{"compound": "Cs2InCrI2Cl4", "space_group": "I4/mmm, no. 139", "method": "DFT-PBEsol", "remark": "doubtful: the cell and its end members may not have kept one structure", "Cs2InCrCl6–Cs2InCrI6 mixing energy (Fm-3m endmembers as reference) [meV per atom]": 25.46}